{"compound": "aminated monoclinic HfO2(001), with 3.8 bridging NH2 and 3.8 bridging OH per nm²", "system": "surface Hf atom (bonded to 5 O and N, and to O of the adsorbate; 1.3 Å below the adsorbate-free surface's top heavy atom) beside intact adsorbed H2O2, coverage 0.95 per nm²", "method": "PBEsol ΔSCF on r2SCAN+rVV10 geometries", "remark": "its lab check passed, but had no case like this; the surface is metastable, as it has a lower form; its calibration, in a metal, may not carry over; less sure for a transition metal in a compound", "Hf 4f7/2 BE (vs. E_vac of the adsorbate-free surface, one-point calibration to experiment) [eV]": 20.25}